At the r²SCAN on r²SCAN+rVV10 geometries level, a free-standing HfO2 slab (parent phase: tetragonal P42/nmc, orientation: (101), cation layers: 6) (indexed on a 3.6 × 3.6 × 5.2 Å cell, with 2 H2O taken up on each face, doped with 1 Ti for Hf per 45 Å² cell, dopants in the outermost cation layer at the face with the lower vacuum level before doping) (remark: the same calculation in r2SCAN+rVV10 missed its lab check; includes the doped film's leaving its phase) shows a segregation energy from the film's middle (negative if favorable) of -0.632 eV per Ti.